We ran r²SCAN on orthorhombic CuCeGe2 (Cmcm) and found that its electron occupation of the 4s subshell per germanium atom is 1.4, its occupied Ge 4s band center relative to the Fermi level is -8.92 eV, its electron occupation of the 4p subshell per germanium atom is 2.9 and its occupied Ge 4p band center relative to the Fermi level is -3.27 eV. When monoclinic In3Nb4Sc2C3 (C2/c) is calculated with r²SCAN, the electron occupation of the 3d subshell per scandium atom is 1.8, the occupied Sc 3d band center relative to the Fermi level is -2.42 eV, the electron occupation of the 4d subshell per niobium atom is 4.1, the occupied Nb 4d band center relative to the Fermi level is -3.02 eV, the electron occupation of the 5s subshell per indium atom is 1.1 and the occupied In 5s band center relative to the Fermi level is -5.65 eV. We ran r²SCAN on olivine-type LuNaGeO4 and found that its electron occupation of the 4p subshell per germanium atom is 1.0, its mean energy of the filled germanium 4p states measured from the valence band edge is -3.52 eV, its electron occupation of the 2p subshell per oxygen atom is 5.0 and its mean energy of the filled oxygen 2p states measured from the valence band edge is -1.84 eV. We ran r2SCAN+rVV10 on monoclinic C11H14O2S (P2_1) and found that its electron occupation of the 3p subshell per sulfur atom is 2.8 and its mean energy of the filled sulfur 3p states measured from the valence band edge is -4.38 eV. When trigonal AgPdSr6 (P-31c) is calculated with r²SCAN, the electron occupation of the 4d subshell per palladium atom is 9.8, the occupied Pd 4d band center relative to the Fermi level is -3.05 eV, the electron occupation of the 4d subshell per silver atom is 9.9 and the occupied Ag 4d band center relative to the Fermi level is -5.23 eV. We ran r²SCAN on orthorhombic Ag2Mg10La (Fmmm) and found that its electron occupation of the 5d subshell per lanthanum atom is 3.2, its occupied La 5d band center relative to the Fermi level is -1.14 eV, its electron occupation of the 4f subshell per lanthanum atom is 0.1, its occupied La 4f band center relative to the Fermi level is -0.88 eV, its electron occupation of the 4d subshell per silver atom is 9.9 and its occupied Ag 4d band center relative to the Fermi level is -5.18 eV. We ran r2SCAN+U on monoclinic KVS2O8 (C2/m) and found that its electron occupation of the 3p subshell per potassium atom is 6.0, its mean energy of the filled potassium 3p states measured from the valence band edge is -12.03 eV, its electron occupation of the 3d subshell per vanadium atom is 3.0, its mean energy of the filled vanadium 3d states measured from the valence band edge is -2.30 eV, its electron occupation of the 3p subshell per sulfur atom is 1.2 and its mean energy of the filled sulfur 3p states measured from the valence band edge is -7.55 eV. We ran r2SCAN+U on monoclinic NpIn3Br7 (Cm) and found that its electron occupation of the 5s subshell per indium atom is 1.9, its mean energy of the filled indium 5s states measured from the valence band edge is -2.45 eV, its electron occupation of the 5p subshell per indium atom is 0.8, its electron occupation of the 6d subshell per neptunium atom is 2.1, its electron occupation of the 5f subshell per neptunium atom is 3.8 and its mean energy of the filled neptunium 5f states measured from the valence band edge is -2.08 eV. We ran r2SCAN+rVV10 on C7H11Cl4N2Sb (C2/c) and found that its electron occupation of the 5p subshell per antimony atom is 1.6, its mean energy of the filled antimony 5p states measured from the valence band edge is -3.84 eV, its electron occupation of the 2p subshell per carbon atom is 2.8, its mean energy of the filled carbon 2p states measured from the valence band edge is -5.28 eV, its electron occupation of the 3p subshell per chlorine atom is 5.5 and its mean energy of the filled chlorine 3p states measured from the valence band edge is -2.27 eV. When K2Ac2NpS6 (C2/m) is calculated with r2SCAN+rVV10, the electron occupation of the 3p subshell per potassium atom is 6.0, the mean energy of the filled potassium 3p states measured from the valence band edge is -13.12 eV, the electron occupation of the 6d subshell per actinium atom is 1.7, the electron occupation of the 5f subshell per actinium atom is 0.5, the mean energy of the filled actinium 5f states measured from the valence band edge is -2.50 eV and the electron occupation of the 6d subshell per neptunium atom is 2.3. When cubic Rh4Ca3Si4 (I-43m) is calculated with r²SCAN, the electron occupation of the 4d subshell per rhodium atom is 8.5, the occupied Rh 4d band center relative to the Fermi level is -3.23 eV, the electron occupation of the 3p subshell per silicon atom is 3.0 and the occupied Si 3p band center relative to the Fermi level is -3.37 eV. When orthorhombic Ag3RhSr4 (Pmm2) is calculated with r²SCAN, the electron occupation of the 4d subshell per rhodium atom is 9.0, the occupied Rh 4d band center relative to the Fermi level is -1.26 eV, the electron occupation of the 4d subshell per silver atom is 9.9 and the occupied Ag 4d band center relative to the Fermi level is -5.02 eV. We ran r²SCAN on CsRbZnSn (P21/m) and found that its electron occupation of the 5s subshell per tin atom is 1.7, its mean energy of the filled tin 5s states measured from the valence band edge is -6.46 eV, its electron occupation of the 5p subshell per tin atom is 4.1 and its mean energy of the filled tin 5p states measured from the valence band edge is -1.09 eV. When orthorhombic NaScB4H16 (Cmcm) is calculated with r²SCAN, the electron occupation of the 3d subshell per scandium atom is 1.6, the mean energy of the filled scandium 3d states measured from the valence band edge is -1.73 eV, the electron occupation of the 2p subshell per boron atom is 2.8, the mean energy of the filled boron 2p states measured from the valence band edge is -1.17 eV, the electron occupation of the 1s subshell per hydrogen atom is 1.0 and the mean energy of the filled hydrogen 1s states measured from the valence band edge is -2.39 eV. When NiSnTe (Pca21) is calculated with r²SCAN, the electron occupation of the 5s subshell per tellurium atom is 1.8, the occupied Te 5s band center relative to the Fermi level is -11.60 eV, the electron occupation of the 5p subshell per tellurium atom is 4.3 and the occupied Te 5p band center relative to the Fermi level is -3.37 eV. When β-GaLi3F6 is calculated with r²SCAN, the electron occupation of the 4s subshell per gallium atom is 0.4, the mean energy of the filled gallium 4s states measured from the valence band edge is -4.72 eV, the electron occupation of the 4p subshell per gallium atom is 0.6, the mean energy of the filled gallium 4p states measured from the valence band edge is -2.88 eV, the electron occupation of the 2p subshell per fluorine atom is 5.7 and the mean energy of the filled fluorine 2p states measured from the valence band edge is -1.41 eV. We ran r²SCAN on orthorhombic In3Zr2Sc3 (Immm) and found that its electron occupation of the 3d subshell per scandium atom is 1.8, its occupied Sc 3d band center relative to the Fermi level is -1.30 eV, its electron occupation of the 4d subshell per zirconium atom is 3.1, its occupied Zr 4d band center relative to the Fermi level is -1.21 eV, its electron occupation of the 5s subshell per indium atom is 1.2 and its occupied In 5s band center relative to the Fermi level is -5.84 eV. We ran r²SCAN on hexagonal Sc4C2TeSe (P-6m2) and found that its electron occupation of the 3d subshell per scandium atom is 1.7, its occupied Sc 3d band center relative to the Fermi level is -2.89 eV, its electron occupation of the 2p subshell per carbon atom is 3.6, its occupied C 2p band center relative to the Fermi level is -2.15 eV, its electron occupation of the 5s subshell per tellurium atom is 1.7 and its occupied Te 5s band center relative to the Fermi level is -11.82 eV. We ran r²SCAN on triclinic Sc2Y5La2 (P-1) and found that its electron occupation of the 3d subshell per scandium atom is 1.6 and its occupied Sc 3d band center relative to the Fermi level is -0.77 eV. When orthorhombic CuBa4 (Cmce) is calculated with r2SCAN+rVV10, the electron occupation of the 5p subshell per barium atom is 6.0, the occupied Ba 5p band center relative to the Fermi level is -14.53 eV, the electron occupation of the 3d subshell per copper atom is 9.9 and the occupied Cu 3d band center relative to the Fermi level is -2.98 eV. When rhombohedral InNi6Sc13 (R-3m) is calculated with r²SCAN, the electron occupation of the 5p subshell per indium atom is 3.1 and the occupied In 5p band center relative to the Fermi level is -1.91 eV. We ran r²SCAN on Li8HgGa2 (R-3m) and found that its electron occupation of the 5d subshell per mercury atom is 10, its occupied Hg 5d band center relative to the Fermi level is -7.60 eV, its electron occupation of the 4s subshell per gallium atom is 1.4, its occupied Ga 4s band center relative to the Fermi level is -5.93 eV, its electron occupation of the 4p subshell per gallium atom is 3.0 and its occupied Ga 4p band center relative to the Fermi level is -1.56 eV. When trigonal YPbTlBr6 (P-31c) is calculated with r2SCAN+rVV10, the electron occupation of the 4d subshell per yttrium atom is 1.7, the electron occupation of the 4p subshell per bromine atom is 5.4 and the mean energy of the filled bromine 4p states measured from the valence band edge is -1.85 eV. We ran r2SCAN+rVV10 on triclinic C12H12CuN8 (P-1) and found that its electron occupation of the 1s subshell per hydrogen atom is 0.7 and its mean energy of the filled hydrogen 1s states measured from the valence band edge is -6.34 eV. When Y2Ir3Al5 (Cmc21) is calculated with r²SCAN, the electron occupation of the 4d subshell per yttrium atom is 2.1, the occupied Y 4d band center relative to the Fermi level is -2.85 eV, the electron occupation of the 5d subshell per iridium atom is 8.2, the occupied Ir 5d band center relative to the Fermi level is -2.91 eV, the electron occupation of the 3p subshell per aluminum atom is 2.1 and the occupied Al 3p band center relative to the Fermi level is -3.41 eV. We ran r²SCAN on orthorhombic Al3AgSr (Cmcm) and found that its electron occupation of the 4d subshell per silver atom is 9.8, its occupied Ag 4d band center relative to the Fermi level is -5.61 eV, its electron occupation of the 3p subshell per aluminum atom is 2.5 and its occupied Al 3p band center relative to the Fermi level is -2.79 eV. We ran r2SCAN+U on rhombohedral SrMnSe2O8 (R-3) and found that its electron occupation of the 3d subshell per manganese atom is 5.1, its mean energy of the filled manganese 3d states measured from the valence band edge is -1.93 eV, its electron occupation of the 4p subshell per selenium atom is 1.4, its mean energy of the filled selenium 4p states measured from the valence band edge is -6.59 eV, its electron occupation of the 2p subshell per oxygen atom is 4.9 and its mean energy of the filled oxygen 2p states measured from the valence band edge is -3.49 eV. We ran r²SCAN on Hf3SiO8 (P-43m) and found that its electron occupation of the 5d subshell per hafnium atom is 1.7, its mean energy of the filled hafnium 5d states measured from the valence band edge is -3.53 eV, its electron occupation of the 3p subshell per silicon atom is 0.8, its mean energy of the filled silicon 3p states measured from the valence band edge is -4.73 eV, its electron occupation of the 2p subshell per oxygen atom is 5.0 and its mean energy of the filled oxygen 2p states measured from the valence band edge is -2.73 eV. When tetragonal PtFe2Ti (P4/mmm) is calculated with r²SCAN, the electron occupation of the 3d subshell per titanium atom is 2.9, the occupied Ti 3d band center relative to the Fermi level is -2.42 eV, the electron occupation of the 3d subshell per iron atom is 6.7, the occupied Fe 3d band center relative to the Fermi level is -2.62 eV, the electron occupation of the 5d subshell per platinum atom is 9.0 and the occupied Pt 5d band center relative to the Fermi level is -4.32 eV. We ran r²SCAN on Mn13Si3 (P4mm) and found that its electron occupation of the 3d subshell per manganese atom is 5.8, its occupied Mn 3d band center relative to the Fermi level is -2.76 eV, its electron occupation of the 3p subshell per silicon atom is 3.4 and its occupied Si 3p band center relative to the Fermi level is -4.32 eV. We ran r²SCAN on tetragonal PdNi6Mo (P4/mmm) and found that its electron occupation of the 4d subshell per molybdenum atom is 5.3, its occupied Mo 4d band center relative to the Fermi level is -3.71 eV, its electron occupation of the 3d subshell per nickel atom is 8.8, its occupied Ni 3d band center relative to the Fermi level is -2.05 eV, its electron occupation of the 4d subshell per palladium atom is 9.4 and its occupied Pd 4d band center relative to the Fermi level is -3.30 eV. When trigonal Ga2Au2AgY (P-3m1) is calculated with r²SCAN, the electron occupation of the 4d subshell per yttrium atom is 2.1, the occupied Y 4d band center relative to the Fermi level is -2.77 eV, the electron occupation of the 4d subshell per silver atom is 9.8, the occupied Ag 4d band center relative to the Fermi level is -5.10 eV, the electron occupation of the 5d subshell per gold atom is 9.5 and the occupied Au 5d band center relative to the Fermi level is -5.30 eV.